CoPt2Si6 (Immm) | r2SCAN meta-GGA | formation energy -0.5 eV/atom
Na₂SnPbI₆ (P4/m) | DFT (PBEsol) | formation energy -0.9 eV/atom
NbWTe₄, free-standing 2D crystal | WC (remark: doubtful: it includes the strain energy of another functional's geometry) | formation energy -0.2 eV/atom
SrYPt₄C₄ (F222) | rSCAN (remark: doubtful: it includes the strain energy of another functional's geometry) | formation energy 0.2 eV/atom
ZrSnO4 (Pc) | MACE-MPA-0 (machine-learned potential) | formation energy -2.6 eV/atom
TaSiGe2 (P-4m2) | DFT (PBEsol) | formation energy 0.7 eV/atom
ordered ZnS₀.₂₅Se₀.₂₅Te₀.₅ (R3m) | MACE-MPA-0 (machine-learned potential) | formation energy -0.6 eV/atom
HfMn6Sn4Ge2 (P6/mmm) | DFT (PBE) | formation energy -0.2 eV/atom